According to HSE06-D3(BJ)//r2SCAN+rVV10, tetrakis(dimethylamido)hafnium adsorbed on a full inhibitor layer of aniline (bound by aniline + OH* → C6H6N* + H2O; 4.6 per nm²), less one molecule per cell, on hydroxylated monoclinic HfO2(-111), with 2.3 terminal OH and 2.3 bridging OH per nm² (1.31 nm² cell) (remark: not checked against measurements) has an energy of molecular adsorption, with negative values meaning bound of -0.80 eV.

According to RPBE//r2SCAN+rVV10, H2O adsorbed on a full inhibitor layer of trimethoxy(propyl)silane (bound by Si(nPr)(OMe)3 → SiC5H13O2* + CH3O*; 1.3 per nm²) on bare TiSi₂ (C54) (001) (1.57 nm² cell) (remark: r2SCAN+rVV10 missed its lab check on layers' densities and losses; the slab has a lower form) has an energy of molecular adsorption, with negative values meaning bound of -0.56 eV.

At the transition-state theory on optB88-vdW//r2SCAN+rVV10 level, H2O adsorbed on a full inhibitor layer of acetylacetone (enol) (bound by Hacac → C5H7O2* + ½ H2; 2.7 per nm²) on clean cobalt (0001) surface (1.47 nm² cell, gas at 10 Pa) (remark: r2SCAN+rVV10 missed its lab check on layers' densities and losses) shows a log10(equilibrium coverage) of the molecularly adsorbed species at 250 °C, as a fraction of sites and with reactions neglected of -7.3.

According to optB88-vdW//r2SCAN+rVV10, the reaction HfCp(NMe2)3 → Hf(C5H5)(NMe2)2* + NMe2* (HfCp(NMe2)3 = (cyclopentadienyl)tris(dimethylamido)hafnium) at a full inhibitor layer of (dimethylamino)dimethyl(octyl)silane (bound by SiMe2(nOct)(NMe2) → SiC11H26N* + CH3*; 1.3 per nm²) on bare W(110) (1.48 nm² cell) (remark: not checked against measurements; the inhibitors move aside, over an unknown barrier) has a reaction energy with the products still adsorbed, referenced to the separated reactants of 0.46 eV.

At the HSE06-D3(BJ)//r2SCAN+rVV10 level, the reaction Si-H* + Hf(NEtMe)4 → Si-Hf(NEtMe)3* + HNEtMe (Hf(NEtMe)4 = tetrakis(ethylmethylamido)hafnium) on Si(110), with one H on each top Si atom (1.25 nm² cell) (remark: r2SCAN+rVV10 missed its lab check on barriers; a higher saddle may lie on the way; crowded by its periodic images) shows an energy barrier with respect to the adsorbed state of 0.70 eV.

According to RPBE//r2SCAN+rVV10, the reaction MoCl5 → MoCl4* + Cl* on Ru(0001) surface covered by a quarter monolayer of oxygen on hcp sites in a (2×2) pattern (1.01 nm² cell) (remark: not checked against measurements) has a ΔE, separated reactants → adsorbed products, annealed surface of -1.59 eV.

According to transition-state theory on r2SCAN+rVV10, the reaction [C2H5S]* + Ru(EtCp)2 → EtCp* + [C2H5S]Ru(EtCp) (Ru(EtCp)2 = bis(ethylcyclopentadienyl)ruthenium) at a full inhibitor layer of ethanethiol (bound by EtSH → C2H5S* + ½ H2; 6.1 per nm²) on clean copper (111) surface (1.48 nm² cell, gas at 10 Pa) (remark: not checked against measurements; a higher saddle may lie on the way; a surface atom is drawn up, over an unknown barrier; an inhibitor lifts off the surface, over an unknown barrier; from a constrained structure, not a true saddle; with estimated vibrations) has a log10(r_net / s⁻¹) per site at 150 °C, competing reactions neglected of -46.1, a log10(r_net / s⁻¹) per site at 250 °C, competing reactions neglected of -36.8 and a log10(r_net / s⁻¹) per site at 350 °C, competing reactions neglected of -30.6.

At the transition-state theory on r2SCAN+rVV10 level, the reaction Ru(cymene)(chd·H)* + H2 → RuH(cymene)(chd·H)* + H* (with that H on an atom that held the fragment) on β-Si3N4(0001) with 6.0 OH and 6.0 NH per nm², carrying the product of O-H* + Ru(cymene)(chd) → O-Ru(cymene)(chd·H)* (1.50 nm² cell, gas at 10 Pa) (remark: not checked against measurements; a by-product's leaving isn't counted; a lower path may exist; a product has no bond to the surface, and might desorb; other bonds change too; the product can fall back, so it assumes a further step that takes 1 s; the slab has a lower form; with estimated vibrations) shows a log10(r_net / s⁻¹) per site at 150 °C, competing reactions neglected of -8.5, a log10(r_net / s⁻¹) per site at 250 °C, competing reactions neglected of -6.0, a log10(r_net / s⁻¹) per site at 350 °C, competing reactions neglected of -5.7 and a log10(r_net / s⁻¹) per site at 450 °C, competing reactions neglected of -6.1.

At the transition-state theory on rev-vdW-DF2//r2SCAN+rVV10 level, the reaction Ru(tmm)(CO)3 → Ru(tmm)(CO)2* + CO (Ru(tmm)(CO)3 = tricarbonyl(trimethylenemethane)ruthenium) at a full inhibitor layer of (dimethylamino)trimethylsilane (bound by SiMe3(NMe2) + H* → SiC3H9* + C2H7N; 2.7 per nm²), less one molecule per cell, on amorphous MoO3 with 4.1 OH per nm² (a model of molybdenum's native oxide) (1.46 nm² cell, gas at 10 Pa) (remark: not checked against measurements; a structure isn't fully relaxed; from a constrained structure, not a true saddle; one patch of a glass that a learned potential made; with estimated vibrations) shows a log10 of the rate constant from the adsorbed state in s⁻¹ at 250 °C of -4.0.

According to transition-state theory on HSE06-D3(BJ)//r2SCAN+rVV10, dimethylamine adsorbed on a full inhibitor layer of (dimethylamino)trimethylsilane (bound by SiMe3(NMe2) + H* → SiC3H9* + C2H7N; 0.7 per nm²) on SiOCH model surface of methylated a-SiO₂ (2.8 Si-CH₃/nm², 1.4 OH/nm²) (1.45 nm² cell) (remark: r2SCAN+rVV10 missed its lab check on layers' densities and losses; one patch of a glass that a learned potential made; the slab may have a lower form) has a log10 of the first-order rate constant for molecular desorption in s⁻¹ at 150 °C of 12.3 and a log10 of the first-order rate constant for molecular desorption in s⁻¹ at 250 °C of 12.9.

According to transition-state theory on optB88-vdW//r2SCAN+rVV10, the reaction C4H7O* + H2O → butanal + OH* at a full inhibitor layer of butanal (bound by butanal → C4H7O* + ½ H2; 5.6 per nm²) on bare TiN(100) (1.78 nm² cell, gas at 10 Pa) (remark: r2SCAN+rVV10 missed its lab check on layers' densities and losses) has a log10 of the fraction of impinging molecules that react at 250 °C of -0.1.

According to transition-state theory on optB88-vdW//r2SCAN+rVV10 (no better than guessing on published processes), the initial uptake of bis(cyclopentadienyl)cobalt with no inhibitor on disordered RuO₂ layer on an Ru(0001) substrate, with 3.8 OH per nm² as a model of ruthenium's native oxide, versus an amorphous SiO₂ surface with 4.1 OH per nm² (precursor at 10 Pa) (remark: r2SCAN+rVV10 missed its lab check on sticking probabilities; first steps on ideal surfaces, not a film's selectivity; one patch of a glass that a learned potential made; the slab has a lower form; this approach missed its lab check on selectivity; uptake on oxidised Ru may be too high) has a log10 of the uptake rate ratio, surface-oxidized Ru versus SiO₂, 150 °C of 7.1, a log10 of the uptake rate ratio, surface-oxidized Ru versus SiO₂, 250 °C of 5.6 and a log10 of the uptake rate ratio, surface-oxidized Ru versus SiO₂, 350 °C of 4.4.

According to optB88-vdW//r2SCAN+rVV10, the reaction hexyne → C6H10* (in which its C bonds to the surface's O; hexyne = 3-hexyne) on disordered RuO₂/Ru(0001) with 3.8 OH nm⁻², a stand-in for ruthenium's native oxide (1.57 nm² cell) (remark: r2SCAN+rVV10 missed its lab check on barriers; its electronic state is in doubt; one patch of a glass that a learned potential made) has an energy barrier with respect to the adsorbed state of 0.86 eV and a TS energy relative to separated reactants of -0.37 eV.

According to r2SCAN+rVV10, the reaction N-H* + SiMe3(NMe2) → N-SiMe3* + HNMe2 (SiMe3(NMe2) = (dimethylamino)trimethylsilane) on θ-TaN(0001), with a full layer of NH in the places of the next N (0.89 nm² cell) (remark: this method missed its lab check on barriers; a structure isn't fully relaxed) has an energy barrier with respect to the adsorbed state of 2.78 eV and a TS energy relative to separated reactants of 2.10 eV.

At the transition-state theory on r2SCAN+rVV10 level, bis(ethylcyclopentadienyl)ruthenium adsorbed on a full inhibitor layer of aniline (bound by aniline + OH* → C6H6N* + H2O; 4.3 per nm²) on amorphous InGaZnO₄ surface bearing 6.9 OH groups per nm² (1.16 nm² cell) (remark: not checked against measurements; one patch of a glass that a learned potential made; the slab has a lower form; with estimated vibrations) shows an Ea(molecular desorption, 250 °C) in the Arrhenius rate law of 0.65 eV, a lg(A/s⁻¹) for desorption of the undissociated molecule, T = 250 °C of 18.2, a log10 of the first-order rate constant for molecular desorption in s⁻¹ at 150 °C of 10.4, a log10 of the first-order rate constant for molecular desorption in s⁻¹ at 250 °C of 12.0 and a log10 of the first-order rate constant for molecular desorption in s⁻¹ at 350 °C of 12.9.

According to transition-state theory on rev-vdW-DF2//r2SCAN+rVV10, MoCl5 adsorbed on GaN(0001) with a mixed 3:1 OH:H₂O termination, one group on every top Ga atom (1.05 nm² cell, gas at 10 Pa) (remark: not checked against measurements; a lower, reacted state exists; includes a surface proton's move; the polar slab has an unscreened field; the slab has a lower form) has a log10(equilibrium coverage) of the molecularly adsorbed species at 250 °C, as a fraction of sites and with reactions neglected of -0.2.

According to transition-state theory on HSE06-D3(BJ)//r2SCAN+rVV10, the reaction Ge-H* + SiCl4 → Ge-SiCl3* + HCl on H-terminated Ge(100)-(2×1), one H per surface dimer atom (1.28 nm² cell, gas at 10 Pa) (remark: r2SCAN+rVV10 missed its lab check on sticking probabilities; with estimated vibrations) has a log10(r_net / s⁻¹) per site at 150 °C, competing reactions neglected of -15.4, a log10(r_net / s⁻¹) per site at 250 °C, competing reactions neglected of -12.3, a log10(r_net / s⁻¹) per site at 350 °C, competing reactions neglected of -10.3 and a log10(r_net / s⁻¹) per site at 450 °C, competing reactions neglected of -8.7.

At the transition-state theory on optB88-vdW//r2SCAN+rVV10 level, the reaction O-H* + hexyne → O-(hexyne·H)* (with one of the surface's O pulled off it and onto the C; hexyne = 3-hexyne) on Cu₂O(100) with 5.6 bridging OH/nm² (model of native copper oxide) (1.43 nm² cell, gas at 10 Pa) (remark: r2SCAN+rVV10 missed its lab check on sticking probabilities; a lower path may exist) shows an Arrhenius activation energy Ea with the adsorbed state as initial state, T = 250 °C of 1.36 eV, a log10 of the rate constant from the adsorbed state in s⁻¹ at 250 °C of -1.8, a log10(k_−1/s⁻¹) for the reverse step at 250 °C of -5.5 and a log10 of the fraction of impinging molecules that react at 250 °C of -11.8.

At the transition-state theory on r2SCAN+rVV10 level, MoO2Cl2 adsorbed on a full inhibitor layer of butanethiol (bound by BuSH + OH* → C4H9S* + H2O; 5.7 per nm²), less one molecule per cell, on wurtzite CoO(0001) with 5.7 bridging OH per nm² (a model of native cobalt oxide) (1.40 nm² cell) (remark: not checked against measurements; it binds more strongly between the inhibitors; rates may be too high at low temperature; with estimated vibrations) shows a log10 of the first-order rate constant for molecular desorption in s⁻¹ at 250 °C of 12.9.

According to transition-state theory on optB88-vdW//r2SCAN+rVV10 (no better than guessing on published processes), the initial uptake of Si(NCO)4 with no inhibitor on pair of bare Cu(111) and, as its reference, amorphous SiO₂ with 4.1 OH/nm² (precursor at 10 Pa) (remark: r2SCAN+rVV10 missed its lab check on sticking probabilities; first steps on ideal surfaces, not a film's selectivity; one patch of a glass that a learned potential made; the limits are for a further step that takes 1 s or no time; the reference surface relaxed to a lower form; the slab has a lower form; this approach missed its lab check on selectivity; uptake on Cu(111) may be too high) has a lower estimate of log10 of the relative uptake rate, Cu(111) vs. SiO₂, at T = 250 °C of -4.4, a lower estimate of log10 of the relative uptake rate, Cu(111) vs. SiO₂, at T = 350 °C of -5.4, an upper limit of log10(R_Cu(111)/R_SiO₂) for uptake at 250 °C of -2.0 and an upper limit of log10(R_Cu(111)/R_SiO₂) for uptake at 350 °C of -1.4.

According to optB88-vdW//r2SCAN+rVV10, the reaction Ru(tmm)(CO)3 → Ru(tmm)(CO)2* + CO (Ru(tmm)(CO)3 = tricarbonyl(trimethylenemethane)ruthenium) at a full inhibitor layer of aniline (bound by aniline → C6H6N* + H*; 2.7 per nm²) on bare amorphous Al2O3 (1.11 nm² cell) (remark: not checked against measurements; an unconfirmed saddle; one patch of a glass that a learned potential made) has a TS energy relative to separated reactants of 1.40 eV, an energy barrier with respect to the adsorbed state of 2.63 eV and a shift of the transition-state energy by the inhibitor, inhibited less uninhibited surface, each at its best site of 1.53 eV.

At the transition-state theory on r2SCAN+rVV10 level, MoCl5 adsorbed on a full inhibitor layer of aniline (bound by aniline + OH* → C6H6N* + H2O; 3.3 per nm²) on hydroxylated (0001) surface of hexagonal La₂O₃ with 10.0 OH groups per nm² (1.20 nm² cell, gas at 10 Pa) (remark: not checked against measurements; the adsorbed precursor is ionized, so this holds only at about one per cell; the slab has a lower form; the surface has many forms, and lower ones may exist; with estimated vibrations) shows a log10(equilibrium coverage) of the molecularly adsorbed species at 400 °C, as a fraction of sites and with reactions neglected of -5.6.

At the RPBE//r2SCAN+rVV10 level, the reaction Ru(EtCp)2 → Ru(EtCp)* + EtCp* (Ru(EtCp)2 = bis(ethylcyclopentadienyl)ruthenium) on clean rhodium (111) surface (0.99 nm² cell) (remark: r2SCAN+rVV10 missed its lab check on barriers; a higher saddle may lie on the way; crowded by its periodic images; its electronic state is in doubt; r2SCAN+rVV10's magnetism here may be an artefact) shows a TS energy relative to separated reactants of 0.87 eV.

According to transition-state theory on optB88-vdW//r2SCAN+rVV10 (no better than guessing on published processes), the initial uptake of MoOCl4 with no inhibitor on pair of bare Ru(0001) and, as its reference, amorphous SiO₂ with 4.1 OH/nm² (precursor at 10 Pa) (remark: r2SCAN+rVV10 missed its lab check on sticking probabilities; first steps on ideal surfaces, not a film's selectivity; one patch of a glass that a learned potential made; the slab has a lower form; this approach missed its lab check on selectivity; uptake on Ru(0001) may be too high) has a log10 of the Ru(0001)/SiO₂ uptake rate ratio at 250 °C of 1.1, a log10 of the Ru(0001)/SiO₂ uptake rate ratio at 400 °C of 1.9 and a log10 of the Ru(0001)/SiO₂ uptake rate ratio at 550 °C of 2.4.